DFT results

When an O atom (in a molecule with no bond to the surface; bonded to C and Si; accepting an H bond from O; one of 2 alike) of intact adsorbed Si(nPr)(OMe)3 on amorphous SiO2 surface with OH at an areal density of 4.1 nm⁻² (adsorbed at an areal density of 0.69/nm²) is calculated with HSE06 ΔSCF on r2SCAN+rVV10 geometries (remark: its lab check passed, but had no case like this; one small patch, and a learned potential made the glass; the surface is metastable, as it has a lower form), the BE(O 1s) relative to E_vac of the surface prior to adsorption (single-line experimental calibration) is 538.08 eV and the O 1s CLS relative to the substrate component is -0.09 eV.